First-principles data

We ran r2SCAN meta-GGA on an In atom (bonded to 5 O; 3.43 Å from the defect) at an O vacancy holding two H (charge +2; as one H on metal and a hydroxyl; the missing O was bonded to 3 In and 1 Ga; nearest metals Ga at 1.8 Å, In at 2.2 Å, In at 2.5 Å, In at 2.8 Å and In at 3.6 Å) in amorphous In-Ga-Zn oxide (In:Ga:Zn = 10:1:1) (remark: such values missed their lab check, which had only other elements; a learned potential made the glass; includes a lasting rearrangement of the glass; the sign means little, as η is near 1) and found that its ¹¹⁵In nuclear quadrupole coupling constant (C_Q) is 167 MHz and its EFG asymmetry parameter η is 0.95. When an In atom (bonded to 6 O at 2.14 to 2.45 Å) in amorphous In₂O₃ (a-In₂O₃) (defect-free, melt-quenched sample 5) is calculated with HSE06 on r2SCAN geometries (remark: such values missed their lab check, which had only other elements; a learned potential made the glass), the ¹¹⁵In nuclear quadrupole coupling constant (C_Q) is 268 MHz. We ran HSE06 on r2SCAN geometries on an In atom (bonded to 5 O; to 6 O without the defect; 3.59 Å from the defect) at an O vacancy with one H 3.5 Å away (charge -1; as H on metal; the missing O was bonded to 1 Ga and 3 Zn; the metals nearest to the vacant site are Zn at 1.5 Å, Ga at 1.7 Å, Zn at 2.0 Å, In at 3.3 Å and Ga at 3.5 Å) in amorphous oxide with a metal composition of In:Ga:Zn = 3:2:1 (remark: such values missed their lab check, which had only other elements; a learned potential made the glass; metals trap two of the electrons, and in HSE06 such forms are almost never as stable as charge +1; the sign means little, as η is near 1) and found that its ¹¹⁵In nuclear quadrupole coupling constant (C_Q) is -371 MHz. We ran LAK on r2SCAN geometries on an In atom (bonded to 5 O and 1 H; to 5 O without the defect; 2.27 Å from the defect) at interstitial H (charge -1; as H on metal; nearest metals Zn at 1.7 Å, Zn at 1.9 Å, In at 2.3 Å, Zn at 2.5 Å and Zn at 3.1 Å) in amorphous In-Ga-Zn oxide (In:Ga:Zn = 5:1:6) (remark: such values missed their lab check, which had only other elements; a learned potential made the glass; usually not the lowest form at this charge; includes a lasting rearrangement of the glass) and found that its ¹¹⁵In nuclear quadrupole coupling constant (C_Q) is 269 MHz. When an In atom (neighbours O at 2.08, 2.14, 2.19, 2.22, 2.22 and 2.23 Å; nearest metal In at 3.15 Å; 2.58 Å from the defect) at interstitial H (charge +1; as a hydroxyl; nearest metals In at 2.6 Å, In at 2.6 Å, In at 2.6 Å, In at 2.8 Å and In at 3.2 Å) in amorphous In-Ga oxide (In:Ga = 3:1) is calculated with r2SCAN meta-GGA (remark: such values missed their lab check, which had only other elements; a learned potential made the glass; includes a lasting rearrangement of the glass), the ¹¹⁵In nuclear quadrupole coupling constant (C_Q) is -118 MHz and the EFG asymmetry parameter η is 0.85. When an In atom (bonded to 5 O and 1 H; to 6 O without the defect; 2.03 Å from the defect) at an O vacancy holding two H (charge +2; as one H on metal and a hydroxyl; the missing O was bonded to 3 In and 1 Zn; nearest metals In at 2.1 Å, In at 2.1 Å, Zn at 2.5 Å, In at 2.6 Å and Zn at 3.2 Å) in amorphous oxide with a metal composition of In:Ga:Zn = 2:1:3 is calculated with HSE06 on r2SCAN geometries (remark: such values missed their lab check, which had only other elements; a learned potential made the glass), the ¹¹⁵In nuclear quadrupole coupling constant (C_Q) is 78 MHz. We ran r2SCAN meta-GGA on an In atom (bonded to 6 O at 2.04 to 2.58 Å) in amorphous oxide with a metal composition of In:Ga:Zn = 1:4:1 (defect-free, melt-quenched sample 7) (remark: such values missed their lab check, which had only other elements; a learned potential made the glass) and found that its ¹¹⁵In nuclear quadrupole coupling constant (C_Q) is -217 MHz and its EFG asymmetry parameter η is 0.66. We ran r2SCAN meta-GGA on an In atom (bonded to 6 O; 3.74 Å from the defect) at an O vacancy holding one H (charge +1; as H on metal; the missing O was bonded to 3 In; nearest metals In at 2.0 Å, In at 2.3 Å, In at 2.3 Å, Zn at 3.0 Å and In at 3.4 Å) in amorphous In-Zn mixed oxide with a molar In-to-Zn ratio of 5:1 (remark: such values missed their lab check, which had only other elements; a learned potential made the glass) and found that its ¹¹⁵In nuclear quadrupole coupling constant (C_Q) is 211 MHz and its EFG asymmetry parameter η is 0.81. When an In atom (bonded to 6 O; 2.88 Å from the defect) at interstitial H (charge +1; as a hydroxyl; nearest metals Zn at 2.4 Å, Zn at 2.4 Å, Zn at 2.5 Å, Zn at 2.8 Å and Zn at 2.8 Å) in amorphous In-Zn mixed oxide with a molar In-to-Zn ratio of 1:5 is calculated with LAK on r2SCAN geometries (remark: such values missed their lab check, which had only other elements; a learned potential made the glass), the ¹¹⁵In nuclear quadrupole coupling constant (C_Q) is -148 MHz. When an In atom (bonded to 5 O at 2.06 to 2.24 Å) in amorphous In-Ga-Zn oxide (In:Ga:Zn = 3:1:1) (defect-free, quenched sample 5) is calculated with r2SCAN meta-GGA (remark: such values missed their lab check, which had only other elements; a learned potential made the glass), the ¹¹⁵In nuclear quadrupole coupling constant (C_Q) is -173 MHz and the EFG asymmetry parameter η is 0.08. We ran LAK on r2SCAN geometries on an In atom (bonded to 6 O; 3.65 Å from the defect) at an O vacancy (charge 0; the missing O was bonded to 3 Ga; nearest metals Ga at 1.6 Å, Ga at 2.5 Å, Zn at 2.6 Å, Ga at 2.6 Å and Ga at 3.3 Å) in amorphous oxide with a metal composition of In:Ga:Zn = 1:3:2 (remark: such values missed their lab check, which had only other elements; a learned potential made the glass) and found that its ¹¹⁵In nuclear quadrupole coupling constant (C_Q) is -180 MHz. When an In atom (bonded to 5 O at 2.02 to 2.24 Å) in amorphous In-Zn mixed oxide with a molar In-to-Zn ratio of 2:1 (defect-free, melt-quenched sample 8) is calculated with HSE06 on r2SCAN geometries (remark: such values missed their lab check, which had only other elements; a learned potential made the glass), the ¹¹⁵In nuclear quadrupole coupling constant (C_Q) is 368 MHz.